r²SCAN+D4 run on I₄Po (space group P1̄, triclinic), bromine-for-iodine substitution (Br_I) (2-fold site), 1 in 24 (remark: doubtful: it includes the strain energy of another functional's geometry) finished: substitution energy = -0.25 eV
DFT-PBEsol run on B₃CaN₆Sr₄ (space group Im3̄m, cubic), phosphorus-for-nitrogen substitution (P_N), 1 in 12 finished: substitution energy = 1.93 eV
DFT-PBEsol run on Ag₅Ca₆Ir (space group C2/m, monoclinic), platinum-for-silver substitution (Pt_Ag) (next to 8 Ca), 1 in 15 finished: substitution energy = -1.11 eV
DFT-PBEsol run on Ca₂Li₄MgN₆Si₂ (space group C2/m, monoclinic), indium-for-silicon substitution (In_Si), 1 in 4 finished: substitution energy = 6.10 eV
DFT-HSE06 run on LiNbO3-type O₃SnZn, palladium-for-zinc substitution (Pd_Zn), 1 in 8 (remark: doubtful: it includes the strain energy of another functional's geometry) finished: substitution energy = 3.20 eV
DFT-r2SCAN run on CuPt₇ (space group Fm3̄m, cubic), tin-for-platinum substitution (Sn_Pt) (next to 2 Cu and 10 Pt), 1 in 28 (remark: doubtful) finished: substitution energy = -1.12 eV
DFT-r2SCAN run on BiLaNa₂Te₄ (space group P2/m, monoclinic), zirconium-for-lanthanum substitution (Zr_La), 1 in 4 finished: substitution energy = 2.49 eV
optB88-vdW run on Au₇In₂Sb₂Zn (space group Fmmm, orthorhombic), platinum-for-gold substitution (Pt_Au) (6-fold site), 1 in 14 (remark: doubtful: it includes the strain energy of another functional's geometry) finished: substitution energy = -0.62 eV
MACE-MPA-0+D3(BJ) (machine-learned potential) run on Sr3Ga2Sn3 (space group P21/m), Zn substituting for Sn (9-fold site), 1 in 12 finished: substitution energy = 0.92 eV
DFT-r2SCAN run on AsPt₈Sc₂ (space group P4/mmm, tetragonal), phosphorus-for-arsenic substitution (P_As), 1 in 4 finished: substitution energy = -0.60 eV
DFT-r2SCAN run on Cr₂Mn₃V (space group P4/mmm, tetragonal), molybdenum-for-chromium substitution (Mo_Cr), 1 in 8 finished: substitution energy = 0.08 eV
DFT-HSE06 run on zinc blende MgSe, hafnium-for-magnesium substitution (Hf_Mg), 1 in 27 (remark: doubtful: it includes the strain energy of another functional's geometry) finished: substitution energy = 3.11 eV
MACE-MPA-0 (machine-learned potential) run on Al₃Sc₂Zn (space group P6₃/mmc, hexagonal), tin-for-zinc substitution (Sn_Zn), 1 in 6 finished: substitution energy = 0.45 eV
DFT-PBEsol run on AsCa₃P₂ (space group P6̄2m, hexagonal), silicon-for-arsenic substitution (Si_As), 1 in 6 finished: substitution energy = 1.72 eV
PET-OMat-S (machine-learned potential) run on AlHfMn₄ (space group F4̄3m, cubic), zinc-for-manganese substitution (Zn_Mn), 1 in 16 finished: substitution energy = 0.46 eV
r²SCAN+D3(BJ) run on ordered PtS₀.₅SeTe₀.₅ (space group Cm, monoclinic), phosphorus-for-sulfur substitution (P_S) (site 1 of 2), 1 in 6 finished: substitution energy = 0.42 eV
DFT-PBEsol run on La₂Mg₄PdPt (space group Amm2, orthorhombic), lutetium-for-lanthanum substitution (Lu_La) (next to 10 Mg and 3 Pd), 1 in 6 finished: substitution energy = 0.23 eV
OFR2 run on Al₅Co₂ (space group P6₃/mmc, hexagonal), indium-for-aluminum substitution (In_Al) (next to 10 Al and 3 Co), 1 in 20 (remark: doubtful: it includes the strain energy of another functional's geometry) finished: substitution energy = 0.91 eV
DFT (LDA) run on TlSe-type InGaTe2 (space group I4/mcm), Ge substituting for Ga, 1 in 8 (remark: doubtful: it includes the strain energy of another functional's geometry) finished: substitution energy = 0.96 eV
TM run on kesterite-type Cu₂GeTe₄Zn, zirconium-for-zinc substitution (Zr_Zn), 1 in 4 (remark: doubtful: it includes the strain energy of another functional's geometry) finished: substitution energy = 0.35 eV
optB88-vdW run on ordered In₀.₂₅Ga₀.₅Al₀.₂₅P (space group I4̄, tetragonal), cadmium-for-aluminum substitution (Cd_Al), 1 in 4 (remark: doubtful: it includes the strain energy of another functional's geometry) finished: substitution energy = 2.01 eV
DFT-r2SCAN run on Ag₈As (space group I4/mmm, tetragonal), zinc-for-silver substitution (Zn_Ag) (next to 11 Ag and 1 As), 1 in 24 finished: substitution energy = 0.00 eV
MACE-MPA-0 (machine-learned potential) run on AgInS₅Zn₃ (space group P1, triclinic), magnesium-for-zinc substitution (Mg_Zn) (site 1 of 6), 1 in 12 finished: substitution energy = -1.22 eV
DFT-r2SCAN run on ordered YNi₂Ge₁.₅Si₀.₅ (space group P4̄m2, tetragonal), gold-for-nickel substitution (Au_Ni) (site 2 of 3), 1 in 16 finished: substitution energy = 0.45 eV